Within HSE06 on r²SCAN geometries, a Ga atom (bonded to 5 O; 3.08 Å from the defect) at interstitial H (charge -1; as a hydroxyl; nearest metals Ga at 2.6 Å, Ga at 2.6 Å, In at 2.8 Å, Ga at 3.1 Å and Ga at 3.1 Å) in amorphous InGaO_x (In/Ga = 1/5) (remark: such values missed their lab check; a learned potential made the glass; metals trap two of the electrons, and in HSE06 such forms are almost never as stable as charge +1) is found to have a ⁷¹Ga quadrupole coupling C_Q (eQV_zz/h) of 17.9 MHz.
Within PBE0-D3(BJ)/SMD//B3LYP-D4, the aqueous cleavage of the In-O bond of In(OH)2(H2O)-OZn(OH)(H2O)2 (a cluster model of an oxide of In, Ga, Zn or Sn, such as IGZO or ITO) by H2O2 (keeping its O-O bond) (extra explicit waters: 3, etchant: 1 M, path: new group binds to the metal first) (remark: this method missed its lab check; includes the metal's uptake of water; the metal may hold too few waters; forms with a further bridge, which can be much lower, were left out) is found to have a Gibbs free energy of the reactant complex relative to the separated reactants at 25 °C of -8.4 kJ mol⁻¹, a Gibbs free energy change at 25 °C from the separated reactants to transition state 1 (In-O bond-forming step) of 7.1 kJ mol⁻¹, a ΔG for forming the first intermediate, with the bond unbroken and a new non-water ligand on the metal, from the separate reactants at 25 °C of 0.5 kJ mol⁻¹, a Gibbs free energy of the second transition state (H transfer) relative to the separated reactants at 25 °C of -0.8 kJ mol⁻¹, a Gibbs free energy of the second intermediate (bond intact, new non-water ligand on the metal) relative to the separated reactants at 25 °C of -7.3 kJ mol⁻¹ and a Gibbs energy ΔG of transition state 3 (hydrogen transfer step) with respect to infinitely separated reactants at 25 °C of 13.8 kJ mol⁻¹.
the MoOF4/HCHO thermal ALD process for Mo on Mo(110) (doses: 10 Pa for 2 s then 100 Pa for 10 s, with 5 s purges) was studied in a mean-field microkinetic model on RPBE//rev-vdW-DF2 (worse than guessing on published processes) (remark: this model missed its lab check; saturation is unsure, as dense layers rebuild the surface; no growth of Mo, with solid C favoured; that may be false, as this functional puts deposition too far uphill; not yet steady), where its net growth per cycle of molybdenum at a deposition temperature of 400 °C equals -0.022 atoms/nm².
Within PBE0-D3(BJ)//ωB97X-D3(BJ), the gas-phase DEA channel Nb(NH2)5 + e⁻ → Nb(NH2)4⁻ + NH2 (remark: not checked against measurements; a ground state's spin is unsure) is found to have a 0 K thermochemical limit for the reaction of 3.08 eV.
Within ωB97X-D3(BJ), gaseous CMe4⁺ (doublet, cation of: neopentane) is found to have a zero point energy (ZPE) of 4.222 eV.
Within ωB97M-V//ωB97X-D3(BJ), gaseous AsH2(OH) (name: hydroxyarsine) (remark: not checked against measurements; more diffuse functions might bind the anion more; the ion is at best metastable) is found to have an electron affinity E(optimized neutral) − E(optimized anion) of -0.45 eV and a VDE of the anion of 0.17 eV.
the aluminum–potassium neutral-atom pair in isolation (most stable electronic state found within the spin-unrestricted approach) was studied in scalar-relativistic r²SCAN, where its net number of unpaired spins at a separation of 2.2 Å equals 2, its net number of unpaired spins at a separation of 2.4 Å equals 2, its net number of unpaired spins at a separation of 2.6 Å equals 2 and its net number of unpaired spins at a separation of 2.8 Å equals 2.
An O atom (bonded to 2 In and 2 Zn; 2.63 Å from the defect) at an O vacancy holding one H (charge -1; as H on metal; the missing O was bonded to 3 In and 1 Ga; nearest metals Ga at 1.6 Å, In at 2.2 Å, In at 2.4 Å, In at 2.5 Å and Ga at 3.4 Å) in amorphous In-Ga-Zn oxide (In:Ga:Zn = 2:1:2) was studied in HSE06 on r²SCAN geometries (remark: such values missed their lab check; a learned potential made the glass; it may ionize in a larger cell; metals trap two of the electrons, and in HSE06 such forms are almost never as stable as charge +1; includes a lasting rearrangement of the glass), where its ¹⁷O quadrupole coupling C_Q (eQV_zz/h) equals -1.83 MHz.
Within harmonic transition-state theory on optB88-vdW//rev-vdW-DF2, N atom transfer from adsorbed HCN to the Si-terminated NiSi2(111) surface, leaving CH* (remark: the same calculation in rev-vdW-DF2 missed its lab check on barriers; only an estimate, as no saddle converged) is found to have a base-10 logarithm of the forward reaction rate constant in s⁻¹ at 200 °C of -8.9, a base-10 logarithm of the forward reaction rate constant in s⁻¹ at 300 °C of -5.1, a base-10 logarithm of the forward reaction rate constant in s⁻¹ at 400 °C of -2.4, a log10 of the reverse rate constant in s⁻¹ at 300 °C, per site at unit coverages of 1.6 and a log10 of the probability of reaction per surface impingement from the gas at 300 °C of -14.7.
A C atom (in C5H13O2Si; bonded to 3 H and C) of the adsorbed product of the step N-H* + Si(nPr)(OMe)3 → N-Si(nPr)(OMe)2* + MeOH on β-Si3N4(0001) slab terminated by 6.0 NH2 and 6.0 NH per square nanometer of surface (coverage = 0.67/nm2) was studied in PBEsol ΔSCF on r²SCAN+rVV10 geometries (remark: its lab check passed, but had no case like this; the product may have lower forms), where its C 1s core-level binding energy (CLBE, from the surface's pre-adsorption vacuum level, aligned to one measured peak) equals 289.40 eV.
Within r²SCAN+rVV10, HfCl4 adsorbed on a full inhibitor layer of butanethiol (bound by BuSH → C4H9S* + H*; 2.5 per nm²), less one molecule per cell, on bare TiC(100) surface (A = 1.21 nm² per cell) (remark: not checked against measurements) is found to have an adsorption energy for molecular (undissociated) adsorption, negative if favourable of -2.95 eV.
Within PBE0-D3(BJ)//ωB97X-D3(BJ), the gas-phase dissociative electron attachment e⁻ + MoCp2Me → MoCpMe⁻ + Cp (remark: not checked against measurements) is found to have a 0 K thermochemical limit for the reaction of 3.70 eV.
gaseous Si2H5Cl (name: chlorodisilane) was studied in binary-encounter-Bethe (BEB) theory on Hartree-Fock orbitals with an ωB97M-V threshold (remark: not checked against measurements), where its total electron-impact ionization cross section Q_ion(12 eV) equals 0.269 Å², its total electron-impact ionization cross section Q_ion(15 eV) equals 1.51 Å², its total electron-impact ionization cross section Q_ion(20 eV) equals 4.44 Å², its total electron-impact ionization cross section Q_ion(30 eV) equals 8.36 Å², its total electron-impact ionization cross section Q_ion(50 eV) equals 11.0 Å² and its total electron-impact ionization cross section Q_ion(70 eV) equals 11.2 Å².
the bimolecular gas-phase exchange Co(CH2CHCH2)(CO)3 + Al(CH3)2Cl → CoCl(CO)3 + Al(CH2CHCH2)(CH3)2 was studied in PW6B95-D3(BJ)//ωB97X-D3(BJ) (remark: not checked against measurements), where its enthalpy change from reactants to products at 298 K equals 78.5 kJ mol⁻¹.
Within LAK, LiYCu2P2 (P-3m1, #164) (relaxed using the r2SCAN functional) is found to have an average carrier speed at the Fermi level of 6.02 ×10⁵ m/s.
Within ωB97M-V/C-PCM//B3LYP-D4, HCl attack on a GaCl2(H2O)-AsH2 cluster representing GaAs with Ga–As bond rupture in aqueous medium (extra explicit H2O: 3, etchant: 1 mol/L, preassociated, pathway: metal binds incoming ligand first) (remark: this method missed its lab check; in ωB97M-V/SMD it lies below a neighboring minimum, so is no barrier from that side; includes the metal's uptake of water; the metal may hold too few waters) is found to have a free energy of the third transition state (Ga-As bond breaking) with respect to the isolated reactants at 25 °C of -12.1 kJ mol⁻¹.
Within r2SCAN, a Zn atom (bonded to 4 O; 3.28 Å from the defect) at an O vacancy (charge +2; the missing O was bonded to 1 In, 1 Ga and 1 Zn; nearest metals In at 2.6 Å, Zn at 2.7 Å, Zn at 2.8 Å, Ga at 2.9 Å and In at 3.1 Å) in a-InGaZnO4 (cooling rate 270 K/ps) (remark: such values missed their lab check; a learned potential made the glass; includes a lasting rearrangement of the glass) is found to have a ⁶⁷Zn C_Q of 33.0 MHz and a η (EFG) of 0.61.
Within LAK on r²SCAN geometries, the 28 Ga atoms in amorphous mixed oxide of indium, gallium and zinc in the atomic proportions 2:2:1 (quenched sample no. 7, free of defects) (remark: such values missed their lab check; a learned potential made the glass) is found to have an average magnitude of the ⁷¹Ga quadrupole coupling constant C_Q over all Ga atoms of 16.2 MHz, a mean absolute value of C_Q (eQV_zz/h) for ⁷¹Ga in the 18 GaO4 units of 17.3 MHz and a mean absolute value of C_Q (eQV_zz/h) for ⁷¹Ga in the 9 GaO5 units of 15.2 MHz.
Within DD-PBE0 on HSE06 geometries, a Mg-for-Ga substitution in GaN (charge 0, spin 1/2, about C1 symmetry, nucleus: Mg with 4 N at 2.03 to 2.05 Å, part of the defect, 2.05 Å from the atom with the most spin) (remark: may not be the lowest state of this charge; the cell is far too small for this state; the isotropic part lacks core polarization) is found to have an A_iso(²⁵Mg) of 1.94 MHz and a ²⁵Mg axial hyperfine parameter b (A∥ = a + 2b) of -0.18 MHz.
Within HSE06 (partly with r²SCAN force constants) + T-matrix and Boltzmann transport, a Hf-for-Ga substitution in monoclinic Ga2O3 (octahedrally coordinated Ga site, q = +1, defect density 1e20 cm⁻³, without phonon-carrier scattering) (remark: the same calculation in r2SCAN missed its lab check on dopants that give free carriers) is found to have a mode-averaged phonon scattering rate at 1.5 THz due solely to defect-induced mass disorder of 1.5 ns⁻¹, a mode-averaged phonon scattering rate at 2 THz due solely to defect-induced mass disorder of 8.6 ns⁻¹, a mode-averaged phonon scattering rate at 3 THz due solely to defect-induced mass disorder of 83 ns⁻¹, a mode-averaged phonon scattering rate at 4 THz due solely to defect-induced mass disorder of 54 ns⁻¹ and a mode-averaged phonon scattering rate at 6 THz due solely to defect-induced mass disorder of 26 ns⁻¹.
Within LDA, wurtzite AlN with Zn on 16.7% of the cation sites and Hf on 16.7% of the cation sites ((0001) film at +1% biaxial strain, one quasi-random Al32Zn8Hf8N48 cell) (remark: the same calculation in r2SCAN+rVV10 missed its lab check) is found to have an ion-clamped dielectric constant perpendicular to c of 5.48 and an electronic dielectric constant along [0001] of 5.75.
Within HSE06, C on O's site in HfO2 (Pca21) (charge +1, spin 1/2, on the O site with 4 Hf at a mean 2.18 Å, about C1 symmetry, nucleus: O with 1 C at 1.44 Å and 4 Hf at 2.13 to 2.74 Å, 1.44 Å from the atom with the most spin) (remark: the electron may be partly the host's own) is found to have a smallest-magnitude principal value of the ¹⁷O hyperfine tensor of 5.24 MHz, a ¹⁷O principal hyperfine coupling constant (middle by magnitude) of 7.36 MHz, a ¹⁷O A-tensor eigenvalue of largest magnitude of -48.3 MHz and a core-polarization contribution to the ¹⁷O isotropic hyperfine coupling constant of 13.9 MHz.
An ordered monolayer of the phosphonic acid C10H6F17O3P (R-PO(OH)2 → RPO3* + H2, R = 1H,1H,2H,2H-perfluorodecyl) on clean ruthenium (0001) surface (areal density 3.17 nm⁻², 2-molecule supercell) was studied in BEEF-vdW on rev-vdW-DF2 geometries (remark: this kind of calculation missed its lab check; such changes were mostly too negative), where its coating-induced work function change equals 1.04 eV.
Within r²SCAN-D4//rev-vdW-DF2, gaseous AlC4Cl2H10N in the saturated vapor over solid Al2(NHtBu)2Cl4 (molecular crystal, space group P21/c, Z = 2 in the primitive cell, hypothetical structure based on the Ga analogue) (remark: the same calculation in rev-vdW-DF2 missed its lab check on differences between like compounds; melting and decomposition are ignored; this method overstates metal-organics' vapor pressures, on average over tenfold; a very soft mode may overstate the entropy and pressure) is found to have a molar fraction at a saturation vapour pressure of 1 Torr of 2.4e-14.